First-principles data

tetragonal Co₉Si₄B₂ [I4̄2m] was studied in r²SCAN, where its energy of formation equals -0.34 eV per atom.